{"compound": "ZrSeS", "space_group": "P3m1", "method": "r2SCAN+rVV10", "magnetization M [μB/atom]": 0.00}